Simulation summary

[DFT-LDA] hexagonal WSeTe (P6_3mc), ultrathin sheet, 2 monolayers (remark: doubtful): E_vac − E_VBM = 5.6 eV
[DFT (r2SCAN)] HfO2 (Pca21), (100) surface, 10.4 Å film: E_vac − E_VBM = 7.4 eV
[DFT (PBEsol)] titania, film with its surfaces parallel to the (001) planes, ~9 Å thick, outermost O replaced by S: E_vac − E_VBM = 7.2 eV
[hybrid DFT (HSE06)] In2GaAsSb2 (Imm2), (010) surface, 13.5 Å film: E_vac − E_VBM = 4.8 eV